Calculated properties

1. gaseous Al(vinyl)2⁺, singlet, cation of: divinylaluminium: ωB97X-D3(BJ) distance between the central Al atom and a coordinating C atom 1.889 Å, C–Al–C angle 177 deg
2. Rh(111) (clean surface), surface Rh atom (bonded to 9 Rh, and to C of the adsorbate; 0.1 Å above the adsorbate-free surface's top heavy atom) beside reacted MgCp2 (split into C5H5Mg (on Rh) and C5H5 (on Rh)), surface coverage 1.01 nm⁻²: r2SCAN ΔSCF on r2SCAN+rVV10 geometries (remark: its lab check passed, but had no case like this; other products may be lower) Rh 3d5/2 binding energy (referenced to the Fermi level, calibrated to one measured line) 307.02 eV, binding energy offset of the rhodium 3d5/2 photoemission peak from the substrate's own peak -0.20 eV, initial-state component of the Rh 3d5/2 binding energy shift with respect to the substrate line -0.41 eV, final-state contribution to the Rh 3d5/2 core-level shift relative to the substrate peak 0.21 eV
3. the reaction C2H5* → C2H4* + H* on Co/Si-terminated CoSi(100): rev-vdW-DF2 (remark: this method missed its lab check) ETS − EIS, with the adsorbed reactant as initial state 0.64 eV
4. NH₃-assisted hydrolysis of the Si–O bond in Si(OSiH₃)₂(CH₃)-OSiH₃ (a low-k organosilicate cluster model) in aqueous solution, 3 added explicit waters, c(etchant) = 1 mol/L, along the associative path: ωB97M-V/C-PCM//B3LYP-D4 (remark: this method missed its lab check; the change with temperature is unreliable) log10 of the pseudo-first-order Eyring rate constant per bond in s⁻¹ at 80 °C and 1 mol/L etchant -0.9